Q: What does DFT (r2SCAN) give for tetragonal YNi₂Zn₉ in I4₁/amd?
A: The calculated band gap is 0.00 eV.

Q: What does hybrid DFT (HSE06) give for monoclinic Li₃CeNp₂S₆ in C2/m?
A: The calculated band gap is 1.29 eV.